Compound, Space group, Case, Method, Minimum Ru–Al interatomic distance in charge state +2 [Å], Minimum Ru–Al interatomic distance in charge state +1 [Å], Minimum Ru–Al interatomic distance in charge state 0 [Å]
ordered AlSb0.125As0.875, F-43m, "interstitial Ru, an ordered alloy", HSE06 hybrid DFT, 2.60, 2.57, 2.53